DFT results

The C primary knock-on atom (PKA) in hexagonal carborundum (space group #186) (4H polytype, on one of the polytype's inequivalent sites, bonded to 4 Si, 192-atom cell at 0 K, kicked along [0.59 -1 0.41 -0.04], 34° from pointing at a bonded neighbour, on a line that passes 0.4 Å from the C atom 3.0 Å ahead, one trajectory after a recoil of 29.7 eV) was studied in r²SCAN molecular dynamics, where its number of carbon vacancies remaining equals 1, its number of silicon vacancies remaining equals 0.00, its residual misplaced atom count (interstitial, shifted or anti-site) equals 1, its N_repl (same-species replacements) equals 0.00 and its final displacement of the primary knock-on atom equals 4.3 Å.